Computed values

## Ti<sub>4</sub>GaSn in P-6m2, Ge incorporated on the Ga sublattice, on 1 of 6 sublattice sites
HSE06 hybrid DFT results
ΔE<sub>sub</sub>: -0.4 eV

## GaAl<sub>5</sub>PAs<sub>5</sub> in Pmm2, Sb incorporated on the P sublattice, on 1 of 4 sublattice sites
DFT (PBEsol) results
ΔE<sub>sub</sub>: 0.9 eV

## PtCoO<sub>2</sub> in R-3m, Al incorporated on the Pt sublattice, on 1 of 7 sublattice sites
HSE06 hybrid DFT results
ΔE<sub>sub</sub>: -2.8 eV

## K2NiF4-type dicalcium silicate, H incorporated on the O sublattice (next to 2 Si), on 1 of 20 sublattice sites
r2SCAN+rVV10 results
ΔE<sub>sub</sub>: 7.1 eV